Calculated properties

Compound, Symmetry, Case, observed, Method, Remark, Result
ordered TiSi0.5Ge0.5, "C2/m, #12", "neutral Ge monovacancy, 28-atom cell", -, DFT-PBEsol, -, density of states within about 0.4 eV of the Fermi level 0.716 states/eV per atom
K2BrCl, P4/mmm, "neutral Cl-on-Br antisite, 32-atom cell, from the pure elements", -, DFT-r2SCAN, doubtful: it includes the strain energy of another functional's geometry, formation energy -0.36 eV
molybdenum, "Im-3m, #229", "(001) slab, 9.4 Å film", "Mo (Im-3m): mean surface energy = 1.96 J/m² (solid-vapor, at the melting point)", PW91, doubtful: it includes the strain energy of another functional's geometry, surface energy 3.16 J/m²
InSbTe3, "P-1, #2", "Pb-for-In substitution, 1 in 6", -, DFT-r2SCAN, doubtful, density of states within about 0.4 eV of the Fermi level 0.258 states/eV per atom
elemental ruthenium, "Fm-3m, #225", "(111) slab, 10.9 Å film", -, r²SCAN+rVV10, -, surface energy 2.99 J/m²
ilmenite-type magnesium metastannate, -, -, -, DFT-PBE, -, formation energy -2.06 eV per atom
calcium magnesium silicide, "Pnma, #62", "(010) slab, 6.6 Å film", -, DFT-PBE, doubtful: it includes the strain energy of another functional's geometry, surface energy 1.09 J/m²
CoFe3, "Pmma, #51", "(100) slab, 5.9 Å film", -, DFT (LDA), doubtful: it includes the strain energy of another functional's geometry, surface energy 3.31 J/m²